Computed values

Crystal, Symmetry, Method, Result
LiEuAsS3, P21/c, DFT-r2SCAN, number of 3p electrons per sulfur atom in filled states 4.7; centroid of the occupied S 3p PDOS (E_F = 0) -4.03 eV
Y₂Rh₂Sb, "Immm, No. 71", DFT-r2SCAN, number of 4d electrons per yttrium atom in filled states 2.0; centroid of the occupied Y 4d PDOS (E_F = 0) -2.51 eV; number of 4d electrons per rhodium atom in filled states 8.5; centroid of the occupied Rh 4d PDOS (E_F = 0) -2.40 eV; number of 5s electrons per antimony atom in filled states 1.5; centroid of the occupied Sb 5s PDOS (E_F = 0) -10.39 eV
Na₂MoF₅, "C2/c, No. 15", r2SCAN+U, number of 4d electrons per molybdenum atom in filled states 3.8; barycentre of the filled part of the Mo 4d band referenced to the valence band edge E_v -2.58 eV; number of 2p electrons per fluorine atom in filled states 5.7; barycentre of the filled part of the F 2p band referenced to the valence band edge E_v -4.27 eV
Mg₃IrPd₂Ga₃, "P6̄2m, No. 189", DFT-r2SCAN, number of 5d electrons per iridium atom in filled states 8.2; centroid of the occupied Ir 5d PDOS (E_F = 0) -3.05 eV; number of 4d electrons per palladium atom in filled states 9.5; centroid of the occupied Pd 4d PDOS (E_F = 0) -3.37 eV; number of 4s electrons per gallium atom in filled states 1.3; centroid of the occupied Ga 4s PDOS (E_F = 0) -6.66 eV
NaTlMnBr₄, "P2₁/m, No. 11", r2SCAN+U+rVV10, number of 6s electrons per thallium atom in filled states 2.0; barycentre of the filled part of the Tl 6s band referenced to the valence band edge E_v -3.48 eV; number of 6p electrons per thallium atom in filled states 0.8; number of 3d electrons per manganese atom in filled states 5.2; barycentre of the filled part of the Mn 3d band referenced to the valence band edge E_v -2.93 eV; number of 4p electrons per bromine atom in filled states 5.6
RbGd₂Ag₃Te₅, "Cmcm, No. 63", r2SCAN+rVV10, number of 4p electrons per rubidium atom in filled states 6.0; barycentre of the filled part of the Rb 4p band referenced to the valence band edge E_v -11.42 eV; number of 4d electrons per silver atom in filled states 9.9; barycentre of the filled part of the Ag 4d band referenced to the valence band edge E_v -4.35 eV; number of 5d electrons per gadolinium atom in filled states 2.0; number of 4f electrons per gadolinium atom in filled states 7.1
BaAgAuGa2, Imm2, DFT-r2SCAN, number of 5p electrons per barium atom in filled states 6.0; centroid of the occupied Ba 5p PDOS (E_F = 0) -13.61 eV; number of 4d electrons per silver atom in filled states 9.8; centroid of the occupied Ag 4d PDOS (E_F = 0) -4.97 eV; number of 5d electrons per gold atom in filled states 9.7; centroid of the occupied Au 5d PDOS (E_F = 0) -4.64 eV
Tl2Ca3O6, Pbam, DFT-r2SCAN, number of 6s electrons per thallium atom in filled states 0.9; barycentre of the filled part of the Tl 6s band referenced to the valence band edge E_v -5.27 eV; number of 6p electrons per thallium atom in filled states 0.8; barycentre of the filled part of the Tl 6p band referenced to the valence band edge E_v -2.83 eV; number of 2p electrons per oxygen atom in filled states 5.1; barycentre of the filled part of the O 2p band referenced to the valence band edge E_v -1.75 eV
TbNi9In2, P4/mbm, DFT-r2SCAN, number of 5d electrons per terbium atom in filled states 2.4; centroid of the occupied Tb 5d PDOS (E_F = 0) -2.83 eV; number of 3d electrons per nickel atom in filled states 8.8; centroid of the occupied Ni 3d PDOS (E_F = 0) -2.11 eV; number of 5s electrons per indium atom in filled states 1.2; centroid of the occupied In 5s PDOS (E_F = 0) -6.80 eV
PdCu₅Au₂, "I4/mmm, No. 139", DFT-r2SCAN, number of 4d electrons per palladium atom in filled states 9.5; centroid of the occupied Pd 4d PDOS (E_F = 0) -2.93 eV; number of 3d electrons per copper atom in filled states 9.8; centroid of the occupied Cu 3d PDOS (E_F = 0) -2.55 eV; number of 5d electrons per gold atom in filled states 9.7; centroid of the occupied Au 5d PDOS (E_F = 0) -5.04 eV
Y7Ge3N2, Cmmm, DFT-r2SCAN, number of 4d electrons per yttrium atom in filled states 1.9; centroid of the occupied Y 4d PDOS (E_F = 0) -2.67 eV; number of 4s electrons per germanium atom in filled states 1.4; centroid of the occupied Ge 4s PDOS (E_F = 0) -8.65 eV; number of 4p electrons per germanium atom in filled states 3.2; centroid of the occupied Ge 4p PDOS (E_F = 0) -2.52 eV
ScPt₂In₇, "I4/mmm, No. 139", DFT-r2SCAN, number of 3d electrons per scandium atom in filled states 1.9; centroid of the occupied Sc 3d PDOS (E_F = 0) -1.39 eV; number of 5d electrons per platinum atom in filled states 9.1; centroid of the occupied Pt 5d PDOS (E_F = 0) -3.47 eV; number of 5s electrons per indium atom in filled states 1.1; centroid of the occupied In 5s PDOS (E_F = 0) -5.61 eV
SrAg₅Zn₂, "Immm, No. 71", DFT-r2SCAN, number of 4d electrons per silver atom in filled states 9.9; centroid of the occupied Ag 4d PDOS (E_F = 0) -4.92 eV; number of 3d electrons per zinc atom in filled states 10; centroid of the occupied Zn 3d PDOS (E_F = 0) -7.63 eV
V₃Sb(PO₄)₄, "Pm, No. 6", r2SCAN+U, number of 3d electrons per vanadium atom in filled states 3.0; barycentre of the filled part of the V 3d band referenced to the valence band edge E_v -2.46 eV; number of 5s electrons per antimony atom in filled states 1.8; barycentre of the filled part of the Sb 5s band referenced to the valence band edge E_v -6.43 eV; number of 5p electrons per antimony atom in filled states 1.3; barycentre of the filled part of the Sb 5p band referenced to the valence band edge E_v -6.17 eV
Cs2KLuF6, I4/m, DFT-r2SCAN, number of 5p electrons per cesium atom in filled states 5.9; barycentre of the filled part of the Cs 5p band referenced to the valence band edge E_v -5.66 eV; number of 3p electrons per potassium atom in filled states 6.0; barycentre of the filled part of the K 3p band referenced to the valence band edge E_v -10.02 eV; number of 5d electrons per lutetium atom in filled states 1.1; barycentre of the filled part of the Lu 5d band referenced to the valence band edge E_v -2.43 eV
cubic double perovskite La₂CoFeO₆, -, r2SCAN+U, number of 5d electrons per lanthanum atom in filled states 1.1; barycentre of the filled part of the La 5d band referenced to the valence band edge E_v -2.92 eV; number of 4f electrons per lanthanum atom in filled states 0.2; barycentre of the filled part of the La 4f band referenced to the valence band edge E_v -1.91 eV; number of 3d electrons per cobalt atom in filled states 7.1; barycentre of the filled part of the Co 3d band referenced to the valence band edge E_v -1.90 eV
ThPa2O6, P-3m1, DFT-r2SCAN, number of 5f electrons per protactinium atom in filled states 1.7; centroid of the occupied Pa 5f PDOS (E_F = 0) -3.01 eV; number of 2p electrons per oxygen atom in filled states 4.6; centroid of the occupied O 2p PDOS (E_F = 0) -6.13 eV
Ti₂MoRu, "P4/mmm, No. 123", DFT-r2SCAN, number of 3d electrons per titanium atom in filled states 2.8; centroid of the occupied Ti 3d PDOS (E_F = 0) -1.72 eV; number of 4d electrons per molybdenum atom in filled states 5.5; centroid of the occupied Mo 4d PDOS (E_F = 0) -1.72 eV; number of 4d electrons per ruthenium atom in filled states 7.4; centroid of the occupied Ru 4d PDOS (E_F = 0) -2.42 eV
ScMg2Pd5, I4/mmm, DFT-r2SCAN, number of 3d electrons per scandium atom in filled states 1.7; centroid of the occupied Sc 3d PDOS (E_F = 0) -2.73 eV; number of 4d electrons per palladium atom in filled states 9.5; centroid of the occupied Pd 4d PDOS (E_F = 0) -3.02 eV
K₂MgU₂Te₆, "C2/m, No. 12", r2SCAN+rVV10, number of 3p electrons per potassium atom in filled states 6.0; centroid of the occupied K 3p PDOS (E_F = 0) -14.31 eV; number of 6d electrons per uranium atom in filled states 2.4; number of 5f electrons per uranium atom in filled states 2.9; centroid of the occupied U 5f PDOS (E_F = 0) -0.82 eV; number of 5s electrons per tellurium atom in filled states 1.7
C₅H₆N₂O₅, "P1̄, No. 2", r2SCAN+rVV10, number of 2p electrons per carbon atom in filled states 2.1; barycentre of the filled part of the C 2p band referenced to the valence band edge E_v -5.83 eV; number of 1s electrons per hydrogen atom in filled states 0.5; barycentre of the filled part of the H 1s band referenced to the valence band edge E_v -7.37 eV; number of 2p electrons per oxygen atom in filled states 4.7; barycentre of the filled part of the O 2p band referenced to the valence band edge E_v -3.68 eV
Hf₂TiNi₄As₄, "Pm, No. 6", DFT-r2SCAN, number of 5d electrons per hafnium atom in filled states 3.2; centroid of the occupied Hf 5d PDOS (E_F = 0) -3.37 eV; number of 3d electrons per titanium atom in filled states 2.9; centroid of the occupied Ti 3d PDOS (E_F = 0) -2.36 eV; number of 3d electrons per nickel atom in filled states 8.9; centroid of the occupied Ni 3d PDOS (E_F = 0) -2.35 eV
Ca₂Pt₇GaAs₃, "I4̄m2, No. 119", DFT-r2SCAN, number of 5d electrons per platinum atom in filled states 9.0; centroid of the occupied Pt 5d PDOS (E_F = 0) -3.64 eV; number of 4s electrons per gallium atom in filled states 1.3; centroid of the occupied Ga 4s PDOS (E_F = 0) -7.29 eV; number of 4p electrons per gallium atom in filled states 2.2; centroid of the occupied Ga 4p PDOS (E_F = 0) -4.92 eV
EuCuScSeS₂, "Cmcm, No. 63", DFT-r2SCAN, number of 5d electrons per europium atom in filled states 1.4; number of 4f electrons per europium atom in filled states 6.9; barycentre of the filled part of the Eu 4f band referenced to the valence band edge E_v -0.14 eV; number of 3d electrons per copper atom in filled states 9.7; barycentre of the filled part of the Cu 3d band referenced to the valence band edge E_v -3.25 eV; number of 3d electrons per scandium atom in filled states 1.7